compound & symmetry & system & method & remark & result \\
\hline
CaInBr3 & R3m, rhombohedral & - & PBEsol & - & C33 23.59 GPa; C44 12.31 GPa; ν (Hill average) 0.310; longitudinal wave velocity of the polycrystalline aggregate 2.799 km/s; transverse acoustic velocity v_T in polycrystalline form 1.470 km/s; θ_D from elastic constants 148.0 K \\
BaCa4Te3Se2 & Cm, monoclinic & +2.4% biaxial strain in the (010) plane & HSE06 & doubtful & m_e* 0.38 m_0 \\
SrPdBr6 & R-3, rhombohedral & - & HSE06 & - & C33 37.35 GPa; C44 11.20 GPa; transverse acoustic velocity v_T in polycrystalline form 1.358 km/s; θ_D from elastic constants 143.6 K \\
Mg2Cu2Si3 & C2/m & - & PBEsol & - & electronic DOS in a window of about ±0.2 eV centered on the Fermi energy 0.282 states/eV per atom \\
K2CdSiTe4 & Fmm2 & +1.5% biaxial strain in the (010) plane & HSE06 & doubtful & m_e* 0.63 m_0 \\
Cs3SF & Pm-3m, cubic & - & LDA & - & G_H 13.14 GPa; Young's modulus (Voigt–Reuss–Hill average) 34.65 GPa; C11 66.13 GPa; C12 14.73 GPa; C44 8.09 GPa \\
ZnCdH4F8 & F222 & - & EV93 & - & m_e* 0.53 m_0 \\
Y2Zn17 & R-3m, rhombohedral & +2.4% biaxial strain in the (0001) plane & BEEF-vdW & doubtful & imaginary refractive index (589 nm) 5.316 \\
Sn3Ge2Si3 & P3m1 & - & HSE06 & - & electronic DOS in a window of about ±0.2 eV centered on the Fermi energy 0.112 states/eV per atom \\
MgRhCo2C & P4/mmm, tetragonal & - & PBEsol & - & lattice constant a 3.749 Å; unit-cell edge length c 4.002 Å; density ρ 7.588 g/cm³; average nearest-neighbor distance 2.055 Å \\
Mn3Ag5 & P2/m, monoclinic & - & HSE06 & - & net magnetization 0.0 μ_B/atom \\
silver aluminium diselenide & P3m1, trigonal & - & HSE06 & - & E_form -0.7 eV per atom \\